Computed values

crystal; space group; case; functional; remark; result
hexagonal DyHg2; P6/mmm; -; DFT (r2SCAN); -; "elastic constant (C11) 152 GPa; elastic constant (C12) 70.4 GPa; elastic constant (C13) 44.4 GPa; elastic constant (C33) 90.3 GPa; elastic constant (C44) 27.8 GPa"
cubic Ra2InZrO6; Fm-3m; -; DFT (r2SCAN); -; site moments (O) 0.17 μB
PtTe2; R-3m; -; r²SCAN+rVV10; -; "states at the Fermi level per eV per atom of its element (Pt 5d) 0.15; states at the Fermi level per eV per atom of its element (Te 5s) 0.007; states at the Fermi level per eV per atom of its element (Te 5p) 0.26"
tetragonal MnNiIr6; P4/mmm; -; DFT (r2SCAN); -; "states at the Fermi level per eV per atom of its element (Mn 3d) 0.57; states at the Fermi level per eV per atom of its element (Ni 3d) 0.61; states at the Fermi level per eV per atom of its element (Ir 5d) 0.88"
rhombohedral Sr2Ir3Sn; R-3m; -; DFT (r2SCAN); -; states at Fermi level with spin-orbit coupling 0.92 per eV per atom
monoclinic C15H14O3; Pc; -; r²SCAN+rVV10; -; "shear modulus 6.2 GPa; Young's modulus 16.3 GPa; Poisson ratio 0.32; density 1.44 g/cm³; hydrostatic bulk modulus 13.0 GPa; universal anisotropy index 6.3"
hexagonal CaLaPd4In2; P-6m2; -; DFT (r2SCAN); -; states at the Fermi level 0.51 per eV per atom
SrVOF5; Pbcm; -; DFT (r2SCAN); elastically unstable; density 3.85 g/cm³
monoclinic Sn4SbTe2Se; P2/m; 121Sb Mössbauer effect; r²SCAN+rVV10; -; "isomer shift against InSb (Sb) -0.59 mm/s; quadrupole coupling (Sb) -1.44 mm/s; field gradient Vzz (Sb) 3.27 ×10²¹ V/m²; field gradient's asymmetry (Sb) 0.29"
triclinic K4CoMo4O15; P-1; -; r²SCAN+U shifted to the HSE06 gap; -; "onset of direct absorption at 1 per μm 4.24 eV; calculated onset above band gap 0.04 eV; onset of direct absorption at 10 per μm 5.10 eV; direct absorption at 589 nm 0.00 per μm; efficiency of an ideal solar cell 0.5 μm thick by direct absorption 0.0 %"
monoclinic K3NdSm2S6; C2/m; -; r²SCAN+rVV10; 4f levels left out; calculated band gap 2.54 eV
orthorhombic LaMnInSe3; Pnma; -; r²SCAN+rVV10; -; "energy above hull 62 meV/atom; cohesive energy 4.41 eV/atom; density 5.63 g/cm³"